Simulation summary

rhombohedral LiZrS2 (space group R-3m)
functional: G0W0 from r2SCAN
hot-electron lifetime at 2 eV (G0W0): 1.82 fs
electron λ_inel (2 eV, G₀W₀): 0.9 nm
electron λ_inel (5 eV, G₀W₀): 0.9 nm

tetragonal Co8Ge (space group I4/mmm), start: r²SCAN
functional: G0W0 from r2SCAN
hot-electron lifetime at 2 eV (G0W0): 2.42 fs
electron λ_inel (2 eV, G₀W₀): 1.4 nm
G0W0 hole lifetime at 2 eV: 4.5 fs
hole λ_inel (2 eV, G₀W₀): 0.6 nm
electron λ_inel (5 eV, G₀W₀): 1.2 nm
ratio of majority-spin to minority-spin electron inelastic mean free paths at 2 eV (G0W0): 13.7

orthorhombic SrCu5P3 (space group Cmcm)
functional: G0W0 from r2SCAN
hot-electron lifetime at 2 eV (G0W0): 15.4 fs
electron λ_inel (2 eV, G₀W₀): 6.2 nm
electron λ_inel (5 eV, G₀W₀): 1.4 nm
G0W0 hole lifetime at 2 eV: 5.6 fs
hole λ_inel (2 eV, G₀W₀): 1.2 nm

Y4RuIn3 (space group P4/mmm)
functional: G0W0 from r2SCAN
hot-electron lifetime at 2 eV (G0W0): 6.1 fs
electron λ_inel (2 eV, G₀W₀): 2.0 nm
electron λ_inel (5 eV, G₀W₀): 0.6 nm
G0W0 hole lifetime at 2 eV: 6.4 fs
hole λ_inel (2 eV, G₀W₀): 1.7 nm

orthorhombic Sc2GeAs (space group Cmcm)
functional: G0W0 from r2SCAN
hot-electron lifetime at 2 eV (G0W0): 8.0 fs
electron λ_inel (2 eV, G₀W₀): 2.3 nm
electron λ_inel (5 eV, G₀W₀): 0.7 nm
G0W0 hole lifetime at 2 eV: 10.5 fs
hole λ_inel (2 eV, G₀W₀): 3.4 nm

hexagonal Ti4AlC3 (space group P63/mmc)
functional: G0W0 from r2SCAN
hot-electron lifetime at 2 eV (G0W0): 8.7 fs
electron λ_inel (2 eV, G₀W₀): 2.3 nm
electron λ_inel (5 eV, G₀W₀): 0.5 nm
G0W0 hole lifetime at 2 eV: 11.4 fs
hole λ_inel (2 eV, G₀W₀): 3.8 nm

tetragonal Ta4SeS (space group P4mm)
functional: G0W0 from r2SCAN
hot-electron lifetime at 2 eV (G0W0): 6.1 fs
electron λ_inel (2 eV, G₀W₀): 3.4 nm
electron λ_inel (5 eV, G₀W₀): 0.6 nm
G0W0 hole lifetime at 2 eV: 7.6 fs
hole λ_inel (2 eV, G₀W₀): 1.8 nm

Ru3Ir7 (space group C2/m)
functional: G0W0 from r2SCAN
hot-electron lifetime at 2 eV (G0W0): 4.2 fs
electron λ_inel (2 eV, G₀W₀): 3.7 nm
electron λ_inel (5 eV, G₀W₀): 2.1 nm
G0W0 hole lifetime at 2 eV: 5.1 fs
hole λ_inel (2 eV, G₀W₀): 3.0 nm

rhombohedral Pt2Te3 (space group R-3m)
functional: G0W0 from r2SCAN
hot-electron lifetime at 2 eV (G0W0): 7.1 fs
electron λ_inel (2 eV, G₀W₀): 3.3 nm
electron λ_inel (5 eV, G₀W₀): 1.3 nm
G0W0 hole lifetime at 2 eV: 11.7 fs
hole λ_inel (2 eV, G₀W₀): 4.5 nm

rhombohedral Ca2Pd3Al (space group R-3m)
functional: G0W0 from r2SCAN
hot-electron lifetime at 2 eV (G0W0): 7.3 fs
electron λ_inel (2 eV, G₀W₀): 2.7 nm
electron λ_inel (5 eV, G₀W₀): 0.6 nm
G0W0 hole lifetime at 2 eV: 14.5 fs
hole λ_inel (2 eV, G₀W₀): 3.3 nm

tetragonal Hf3Rh (space group I-42m)
functional: G0W0 from r2SCAN
hot-electron lifetime at 2 eV (G0W0): 4.2 fs
electron λ_inel (2 eV, G₀W₀): 0.5 nm
electron λ_inel (5 eV, G₀W₀): 0.2 nm
G0W0 hole lifetime at 2 eV: 2.9 fs
hole λ_inel (2 eV, G₀W₀): 0.7 nm

hexagonal ScHf3 (space group P63/mmc)
functional: G0W0 from r2SCAN
hot-electron lifetime at 2 eV (G0W0): 4.6 fs
electron λ_inel (2 eV, G₀W₀): 1.2 nm
electron λ_inel (5 eV, G₀W₀): 0.3 nm
G0W0 hole lifetime at 2 eV: 2.5 fs
hole λ_inel (2 eV, G₀W₀): 0.9 nm

orthorhombic YAuAl2 (space group Cmcm), start: r²SCAN
functional: G0W0 from r2SCAN
hot-electron lifetime at 2 eV (G0W0): 7.1 fs
electron λ_inel (2 eV, G₀W₀): 3.1 nm
G0W0 hole lifetime at 2 eV: 8.2 fs
hole λ_inel (2 eV, G₀W₀): 3.9 nm
electron λ_inel (5 eV, G₀W₀): 0.8 nm

cubic Hf4BN3 (space group Pm-3m)
functional: G0W0 from r2SCAN
hot-electron lifetime at 2 eV (G0W0): 10.0 fs
electron λ_inel (2 eV, G₀W₀): 7.6 nm
electron λ_inel (5 eV, G₀W₀): 1.3 nm
G0W0 hole lifetime at 2 eV: 13.1 fs
hole λ_inel (2 eV, G₀W₀): 6.9 nm

BaCu2As2 (space group I4/mmm)
functional: G0W0 from r2SCAN
hot-electron lifetime at 2 eV (G0W0): 7.0 fs
electron λ_inel (2 eV, G₀W₀): 4.6 nm
electron λ_inel (5 eV, G₀W₀): 1.83 nm
G0W0 hole lifetime at 2 eV: 4.2 fs
hole λ_inel (2 eV, G₀W₀): 1.4 nm

cubic ScHfRh2 (space group Fm-3m)
functional: G0W0 from r2SCAN
hot-electron lifetime at 2 eV (G0W0): 5.4 fs
electron λ_inel (2 eV, G₀W₀): 1.9 nm
electron λ_inel (5 eV, G₀W₀): 0.6 nm
G0W0 hole lifetime at 2 eV: 7.4 fs
hole λ_inel (2 eV, G₀W₀): 3.6 nm

cubic ZrRh2Au (space group Fm-3m)
functional: G0W0 from r2SCAN
hot-electron lifetime at 2 eV (G0W0): 9.1 fs
electron λ_inel (2 eV, G₀W₀): 3.7 nm
electron λ_inel (5 eV, G₀W₀): 2.0 nm
G0W0 hole lifetime at 2 eV: 2.7 fs
hole λ_inel (2 eV, G₀W₀): 0.9 nm

rhombohedral Ti2Al4C5 (space group R-3m)
functional: G0W0 from r2SCAN
hot-electron lifetime at 2 eV (G0W0): 7.0 fs
electron λ_inel (2 eV, G₀W₀): 1.2 nm
electron λ_inel (5 eV, G₀W₀): 0.9 nm
G0W0 hole lifetime at 2 eV: 4.0 fs
hole λ_inel (2 eV, G₀W₀): 1.7 nm

orthorhombic Sr2HgN (space group Cmcm), start: r²SCAN
functional: G0W0 from r2SCAN
hot-electron lifetime at 2 eV (G0W0): 4.9 fs
electron λ_inel (2 eV, G₀W₀): 1.7 nm
G0W0 hole lifetime at 2 eV: 1.8 fs
hole λ_inel (2 eV, G₀W₀): 0.4 nm
electron λ_inel (5 eV, G₀W₀): 0.69 nm

cubic W3Al (space group Pm-3n)
functional: G0W0 from r2SCAN
hot-electron lifetime at 2 eV (G0W0): 12.3 fs
electron λ_inel (2 eV, G₀W₀): 5.8 nm
electron λ_inel (5 eV, G₀W₀): 1.1 nm
G0W0 hole lifetime at 2 eV: 13.0 fs
hole λ_inel (2 eV, G₀W₀): 4.0 nm

cubic Ca8N5 (space group F-43m)
functional: G0W0 from r2SCAN
hot-electron lifetime at 2 eV (G0W0): 24.1 fs
electron λ_inel (2 eV, G₀W₀): 3.2 nm
electron λ_inel (5 eV, G₀W₀): 0.8 nm
G0W0 hole lifetime at 2 eV: 4.4 fs
hole λ_inel (2 eV, G₀W₀): 0.51 nm

tetragonal ScZrN2 (space group P4/mmm)
functional: G0W0 from r2SCAN
hot-electron lifetime at 2 eV (G0W0): 6.5 fs
electron λ_inel (2 eV, G₀W₀): 5.7 nm
electron λ_inel (5 eV, G₀W₀): 1.3 nm
G0W0 hole lifetime at 2 eV: 6.6 fs
hole λ_inel (2 eV, G₀W₀): 5.0 nm

orthorhombic Y2InSn3 (space group Amm2), start: r²SCAN
functional: G0W0 from r2SCAN
hot-electron lifetime at 2 eV (G0W0): 10.1 fs
electron λ_inel (2 eV, G₀W₀): 5.4 nm
G0W0 hole lifetime at 2 eV: 5.9 fs
hole λ_inel (2 eV, G₀W₀): 3.1 nm
electron λ_inel (5 eV, G₀W₀): 0.9 nm

ZrNiB4 (space group Cmmm)
functional: G0W0 from r2SCAN
hot-electron lifetime at 2 eV (G0W0): 8.3 fs
electron λ_inel (2 eV, G₀W₀): 4.1 nm
electron λ_inel (5 eV, G₀W₀): 1.2 nm
G0W0 hole lifetime at 2 eV: 4.4 fs
hole λ_inel (2 eV, G₀W₀): 1.0 nm

cubic Sc3TlB (space group Pm-3m)
functional: G0W0 from r2SCAN
hot-electron lifetime at 2 eV (G0W0): 6.43 fs
electron λ_inel (2 eV, G₀W₀): 1.2 nm
electron λ_inel (5 eV, G₀W₀): 0.3 nm
G0W0 hole lifetime at 2 eV: 1.9 fs
hole λ_inel (2 eV, G₀W₀): 0.9 nm

HfTa3C2 (space group P-3m1)
functional: G0W0 from r2SCAN
hot-electron lifetime at 2 eV (G0W0): 10.1 fs
electron λ_inel (2 eV, G₀W₀): 5.0 nm
electron λ_inel (5 eV, G₀W₀): 0.7 nm
G0W0 hole lifetime at 2 eV: 3.9 fs
hole λ_inel (2 eV, G₀W₀): 1.1 nm

tetragonal Zr2Zn2Al (space group I4/mmm)
functional: G0W0 from r2SCAN
hot-electron lifetime at 2 eV (G0W0): 6.5 fs
electron λ_inel (2 eV, G₀W₀): 3.9 nm
electron λ_inel (5 eV, G₀W₀): 1.0 nm
G0W0 hole lifetime at 2 eV: 4.8 fs
hole λ_inel (2 eV, G₀W₀): 2.1 nm

rhombohedral Ca2Rh3In (space group R-3m)
functional: G0W0 from r2SCAN
hot-electron lifetime at 2 eV (G0W0): 5.6 fs
electron λ_inel (2 eV, G₀W₀): 3.12 nm
electron λ_inel (5 eV, G₀W₀): 0.8 nm
G0W0 hole lifetime at 2 eV: 2.5 fs
hole λ_inel (2 eV, G₀W₀): 0.6 nm

Ba2Pd2Sn (space group Immm), start: r²SCAN
functional: G0W0 from r2SCAN
hot-electron lifetime at 2 eV (G0W0): 5.8 fs
electron λ_inel (2 eV, G₀W₀): 2.1 nm
G0W0 hole lifetime at 2 eV: 6.9 fs
hole λ_inel (2 eV, G₀W₀): 1.6 nm
electron λ_inel (5 eV, G₀W₀): 0.77 nm

hexagonal Laves phase WBe2
functional: G0W0 from r2SCAN
hot-electron lifetime at 2 eV (G0W0): 16.4 fs
electron λ_inel (2 eV, G₀W₀): 10.1 nm
electron λ_inel (5 eV, G₀W₀): 1.5 nm
G0W0 hole lifetime at 2 eV: 11.1 fs
hole λ_inel (2 eV, G₀W₀): 3.1 nm

Y4SiSe3 (space group I4/mmm)
functional: G0W0 from r2SCAN
hot-electron lifetime at 2 eV (G0W0): 5.7 fs
electron λ_inel (2 eV, G₀W₀): 2.9 nm
electron λ_inel (5 eV, G₀W₀): 0.9 nm
G0W0 hole lifetime at 2 eV: 8.3 fs
hole λ_inel (2 eV, G₀W₀): 2.3 nm

hexagonal Zr2ZnN (space group P63/mmc)
functional: G0W0 from r2SCAN
hot-electron lifetime at 2 eV (G0W0): 7.1 fs
electron λ_inel (2 eV, G₀W₀): 3.4 nm
electron λ_inel (5 eV, G₀W₀): 0.6 nm
G0W0 hole lifetime at 2 eV: 3.2 fs
hole λ_inel (2 eV, G₀W₀): 0.9 nm